Simulation summary

| formula | system | theory | mean Hf-O bond length between it and the substrate before the kick [Å] | pre-recoil Hf–Br bond distance between the kicked species and the surface [Å] | net atomic charge from Bader analysis of the Hf atom about to be kicked [e] | average QTAIM charge of the Br atoms directly bonded to it before the impulse [e] | average QTAIM charge of the O atoms directly bonded to it before the impulse [e] |
|---|---|---|---|---|---|---|---|
| monoclinic HfO2(-111) with a hydroxylated surface of 2.3 μ1-OH and 2.3 bridging OH per nm², in which 0.8 OH per nm² were replaced by Br | recoil ejection of Hf from the surface, kick along the outward normal to Hf, 6 Hf-O and 1 Hf-Br bonds to the surface, 2.12 Å below the highest atom, 1.31 nm² cell at 0 K | r2SCAN | 2.13 | 3.39 | 2.64 | -0.72 | -1.31 |